Calculated properties

[DFT (r2SCAN)] Li2 Nb1 O6 Sb1 in R-3: elastic Debye temperature = 691.2 K
[DFT (PBE)] lonsdaleite Si: elastic Debye temperature = 626.0 K; vs measured: Si (phase not stated): Debye temperature = 658 K (1 to 100 K, calorimetric)
[DFT (PBEsol)] Ca3SiSe in Imma: elastic Debye temperature = 244.6 K
[DFT (PBE)] Cu2 Ge1 O2 in C2/c: elastic Debye temperature = 295.6 K
[DFT (PBEsol)] Ag2BaMgP2O8 in P-3m1: elastic Debye temperature = 366.6 K
[DFT (PBE)] Mo2 Ru1 W1 in Fm-3m: elastic Debye temperature = 349.0 K
[PBE+D3] I2 Li4 Se2 Sr1 in P4/mmm: elastic Debye temperature = 198.0 K
[DFT (PBE)] CsRbMnCl4 in I4mm, spins ferromagnetic: elastic Debye temperature = 169.1 K